Simulation summary

1. NiAl (110), bare, HfCl4 adsorbed on a full inhibitor layer of butanethiol (bound by BuSH → C4H9S* + ½ H2; 6.5 per nm²), in-plane cell area 0.92 nm²: optB88-vdW//r2SCAN+rVV10 (remark: not checked against measurements) energy change on adsorption of the intact molecule (negative if bound) -0.45 eV
2. bare Cu(111) surface, reaction [C6H6N]* + SiH(NMe2)3 → NMe2* + [C6H6N]SiH(NMe2)2 (SiH(NMe2)3 = tris(dimethylamino)silane) at a full inhibitor layer of aniline (bound by aniline → C6H6N* + ½ H2; 5.4 per nm²), supercell area 1.48 nm², p_gas = 10 Pa: transition-state theory on optB88-vdW//r2SCAN+rVV10 (remark: not checked against measurements; a surface atom is drawn up, over an unknown barrier; with estimated vibrations) Ea,des of the gaseous product at 250 °C (Arrhenius) 0.95 eV, common logarithm of k_des in s⁻¹ for the volatile product at 250 °C 9.2
3. bare TiN(100), Mo(CO)6 adsorbed on a full inhibitor layer of trimethoxy(phenyl)silane (bound by SiPh(OMe)3 → SiC8H11O2* + CH3O*; 1.1 per nm²), less one molecule per cell,, 1.78 nm² cell: optB88-vdW//r2SCAN+rVV10 (remark: not checked against measurements; its electronic state is in doubt) energy change on adsorption of the intact molecule (negative if bound) -1.74 eV
4. bare Co(0001) surface, reaction Hf(NEtMe)4 → C12H31HfN4* + H* (by C-H scission; Hf(NEtMe)4 = tetrakis(ethylmethylamido)hafnium), in-plane cell area 1.47 nm²: RPBE//r2SCAN+rVV10 (remark: r2SCAN+rVV10 missed its lab check on barriers) activation energy from the adsorbed state 0.58 eV, transition-state energy relative to the separated reactants 1.89 eV
5. bare W(110), Mo(CO)6 adsorbed on a full inhibitor layer of 1-octanethiol (bound by OctSH → C8H17S* + ½ H2; 6.1 per nm²), 1.48 nm² cell: rev-vdW-DF2//r2SCAN+rVV10 (remark: not checked against measurements) energy change on adsorption of the intact molecule (negative if bound) -0.25 eV
6. amorphous HfO2 with 6.7 OH/nm², reaction FC6H4NH2* → FC6H4NH2 at a full inhibitor layer of FC6H4NH2 (bound by FC6H4NH2 + OH* → C6H5NF* + H2O; 3.3 per nm²), in-plane cell area 1.19 nm²: rev-vdW-DF2//r2SCAN+rVV10 (remark: r2SCAN+rVV10 missed its lab check on layers' densities and losses; one patch of a glass that a learned potential made) reaction energy ΔE, products in the adsorbed state -0.06 eV, reaction energy to the separated products 1.06 eV, desorption energy E_des of the gas-phase product 1.13 eV
7. native-oxide model for ruthenium consisting of a disordered RuO2 layer on Ru(0001) with 3.8 OH per square nanometre, tetrakis(dimethylamido)hafnium adsorbed on a full inhibitor layer of butanethiol (bound by BuSH + OH* → C4H9S* + H2O; 3.8 per nm²), less one molecule per cell,, supercell area 1.57 nm², p_gas = 10 Pa: transition-state theory on optB88-vdW//r2SCAN+rVV10 (remark: not checked against measurements; its electronic state is in doubt; one patch of a glass that a learned potential made; the reference layer relaxed to a lower form; with estimated vibrations) log10 θeq of the intact molecule at 250 °C, neglecting reactions -2.3
8. bare Ru(0001) surface, reaction Hf(NMe2)4 → Hf(NMe2)3* + NMe2* (Hf(NMe2)4 = tetrakis(dimethylamido)hafnium) at a full inhibitor layer of 1,3-diisopropylimidazol-2-ylidene (bound by IiPr → C9H15N2* + ½ H2; 1.9 per nm²), supercell area 1.57 nm², p_gas = 10 Pa: transition-state theory on r2SCAN+rVV10 (remark: not checked against measurements; from a constrained structure, not a true saddle; the final products' energy is unknown; with estimated vibrations) common logarithm of the net per-site reaction rate in s⁻¹ at 150 °C, competition from other reactions ignored -52.5, common logarithm of the net per-site reaction rate in s⁻¹ at 250 °C, competition from other reactions ignored -43.8, common logarithm of the net per-site reaction rate in s⁻¹ at 350 °C, competition from other reactions ignored -37.8